1. hydrogenated amorphous silicon-carbon alloy (a-SiC:H) with 42 at.% H (model composition Si40C44H60), reaction Si-CH3 + CH3OH → Si-OCH3 + CH4 of one molecule with one Si-CH3 bond, single typical site, bond length 1.86 Å, first shell of target Si: 4 C, of leaving C: 3 H and 1 Si, angles to the bond at C: 107°, 113°, 114°: r2SCAN+rVV10 (remark: the glass is a bond-switching model) ΔZPE of the pre-reaction complex (vs. free molecule + bare glass) 0.09 eV, zero-point energy correction to the transition-state energy relative to the free gas and the empty glass -0.01 eV, ZPE correction to the reaction energy (relative to the free gas and the empty glass, by-product removed to the gas phase) 0.00 eV
2. amorphous porous organosilicate (SiCOH) with a 2:3 molar ratio of methyl groups to silicon (Si27C18O45H54 structural model), reaction Si-CH3 + HBr → Si-Br + CH4 of one molecule with one Si-CH3 bond, one bond selected for low ETS, r = 1.84 Å, θ(Si–C–X) = 111°/111°/111°, nearest neighbors of attacked Si: 3 O and 1 C, of leaving C: 3 H and 1 Si: r2SCAN+rVV10 (remark: the glass is a bond-switching model) ΔZPE of the pre-reaction complex (vs. free molecule + bare glass) 0.04 eV, zero-point energy correction to the transition-state energy relative to the free gas and the empty glass 0.09 eV, ZPE correction to the reaction energy (relative to the free gas and the empty glass, by-product removed to the gas phase) 0.08 eV
3. Si28B6P4O75 model of BPSG with three B and two P for every 14 Si, reaction P=O + H2 → P(H)-OH of one molecule with one P=O bond, at one typical double bond, 1.45 Å long, between O bonded to 1 P in all and the attacked P, whose O ligands lie at 1.45, 1.56, 1.56 and 1.58 Å: r2SCAN+rVV10 (remark: the glass is a bond-switching model) ΔZPE of the pre-reaction complex (vs. free molecule + bare glass) 0.16 eV, zero-point energy correction to the transition-state energy relative to the free gas and the empty glass 0.11 eV, ZPE correction to the reaction energy (from the gas-phase molecule and pristine glass) 0.32 eV
4. organosilicate glass (SiCOH) with one methyl group to three Si (modelled as Si30C10O55H30), reaction Si-O + HBr → Si-Br + H-O of one molecule with one Si-O bond, at one 1.62 Å bond picked as typical, with the attacked Si bonded to 4 O, and the leaving O to 2 Si at an angle of 137° to the bond: r2SCAN+rVV10 (remark: the glass is a bond-switching model) ΔZPE of the pre-reaction complex (vs. free molecule + bare glass) 0.05 eV
5. glassy Si2N2O, reaction Si-N + HCl → Si-Cl + H-N of one molecule with one Si-N bond, one bond of length 1.87 Å, chosen for low product energy, between the attacked Si (bound to 1 O and 3 N) and the departing N (bound to 3 Si, at 89° and 153° to the bond): r2SCAN+rVV10 (remark: a learned potential made the glass) ΔZPE of the pre-reaction complex (vs. free molecule + bare glass) 0.08 eV, zero-point energy correction to the transition-state energy relative to the free gas and the empty glass 0.00 eV, ZPE correction to the reaction energy (from the gas-phase molecule and pristine glass) 0.19 eV
6. non-crystalline SiO2 with 1 mol of OH per 6 mol of Si (simulation cell Si36O75H6), reaction Si-O + H2S → Si-SH + H-O of one molecule with one Si-O bond, for one representative 1.59 Å Si–O bond, attacked Si coordinated by 4 O, leaving O by 2 Si, Si–O–Si angle 172°: r2SCAN+rVV10 (remark: the glass is a bond-switching model) ΔZPE of the pre-reaction complex (vs. free molecule + bare glass) 0.09 eV
7. glassy Zn2SiO4, reaction Si-O + NH3 → Si-NH2 + H-O of one molecule with one Si-O bond, at a representative 1.63 Å Si–O bond, with the attacked Si coordinated by 4 O, and the leaving O by 1 Si and 2 Zn at 124° and 129° to that bond: r2SCAN+rVV10 (remark: a learned potential made the glass; other bonds change too; counted from a lower form of the glass) ΔZPE of the pre-reaction complex (vs. free molecule + bare glass) 0.16 eV
8. glassy SnO2, reaction Sn-O + H2O → Sn-OH + H-O of one molecule with one Sn-O bond, attack at the Sn of one SnO7 unit, 2.04 Å bond taken as typical, leaving O shared by 3 Sn at 109° and 133° to this bond: r2SCAN+rVV10 (remark: a learned potential made the glass; other bonds change too) ΔZPE of the pre-reaction complex (vs. free molecule + bare glass) 0.13 eV, ZPE correction to the reaction energy (from the gas-phase molecule and pristine glass) 0.16 eV